Task: estimate the r²SCAN+rVV10 result for a surface O atom (bonded to Si, and to Si of the adsorbate; 0.8 Å below the adsorbate-free surface's top heavy atom) beside reacted SiCl4 (split into Cl3Si (on O) and CH3Cl (with CH3 from the slab, with no bond to the surface)) on (101) surface of α-cristobalite SiO₂ with OCH₃ at a coverage of 4.9 nm⁻² (adsorbate coverage of 0.61 per nm²) (remark: other products may be lower).
Answer: bond length O-Si 1.63 Å and bond length O-Si (to the adsorbate) 1.59 Å